formula	symmetry	functional	remark	frequency of the lowest Γ-point optical mode (negative values denote imaginary frequencies) [cm-1]
Au4Ag2Sn3	C2/m	r2SCAN meta-GGA	-	18.88
MgHgPb2P4	I-4	PBEsol+D3	-	42.92
LiFeHfSnO6	R3	PET-OMat-S (machine-learned potential)	not the ground state	130.0
CdZrN2	P3m1, #156	PET-MAD-S 1.6 (machine-learned potential)	-	72.58
PtSeO4	Cmcm, #63	DFT (PBEsol)	-	75.03
Ga4B3P7	R3, #146	MACE-MPA-0 (machine-learned potential)	-	103.5
NaIn4I5	R-3m	PET-OMat-S (machine-learned potential)	-	21.63
Hf2TiN	Cmmm, #65	HSE12s	-	107.1